{"formula": "glassy Sn–Ga–Zn–O (22.6 at.% Sn, 11.5 at.% Ga, 1.8 at.% Zn and 64.2 at.% O)", "xc": "r2SCAN+rVV10", "remark": "a learned potential made the glass; this method failed its lab check; its conductivities tend to be low", "harmonic (Allen-Feldman) thermal conductivity at 100 K [W m-1 K-1]": 0.448, "harmonic (Allen-Feldman) thermal conductivity at 150 K [W m-1 K-1]": 0.606, "harmonic (Allen-Feldman) thermal conductivity at 200 K [W m-1 K-1]": 0.716, "harmonic (Allen-Feldman) thermal conductivity at 250 K [W m-1 K-1]": 0.793, "harmonic (Allen-Feldman) thermal conductivity at 400 K [W m-1 K-1]": 0.915, "harmonic (Allen-Feldman) thermal conductivity at 500 K [W m-1 K-1]": 0.952}
{"formula": "glassy Ta–Hf–Si–O (17.4 at.% Ta, 11 at.% Hf, 2.1 at.% Si and 69.6 at.% O)", "xc": "r2SCAN+rVV10", "remark": "a learned potential made the glass; this method failed its lab check; its conductivities tend to be low", "harmonic (Allen-Feldman) thermal conductivity at 100 K [W m-1 K-1]": 0.356, "harmonic (Allen-Feldman) thermal conductivity at 150 K [W m-1 K-1]": 0.478, "harmonic (Allen-Feldman) thermal conductivity at 200 K [W m-1 K-1]": 0.568, "harmonic (Allen-Feldman) thermal conductivity at 250 K [W m-1 K-1]": 0.634, "harmonic (Allen-Feldman) thermal conductivity at 400 K [W m-1 K-1]": 0.749, "harmonic (Allen-Feldman) thermal conductivity at 500 K [W m-1 K-1]": 0.788}
{"formula": "amorphous Ti65Hf35 oxide", "xc": "r2SCAN+rVV10", "remark": "a learned potential made the glass; this method failed its lab check; its conductivities tend to be low", "harmonic (Allen-Feldman) thermal conductivity at 600 K [W m-1 K-1]": 1.19}
{"formula": "glassy Hf–Ba–O (22.2 at.% Hf, 16.7 at.% Ba and 61.1 at.% O)", "xc": "r2SCAN+rVV10", "remark": "a learned potential made the glass; this method failed its lab check; its conductivities tend to be low", "harmonic (Allen-Feldman) thermal conductivity at 100 K [W m-1 K-1]": 0.332, "harmonic (Allen-Feldman) thermal conductivity at 150 K [W m-1 K-1]": 0.424, "harmonic (Allen-Feldman) thermal conductivity at 200 K [W m-1 K-1]": 0.490, "harmonic (Allen-Feldman) thermal conductivity at 250 K [W m-1 K-1]": 0.536, "harmonic (Allen-Feldman) thermal conductivity at 400 K [W m-1 K-1]": 0.607, "harmonic (Allen-Feldman) thermal conductivity at 500 K [W m-1 K-1]": 0.628}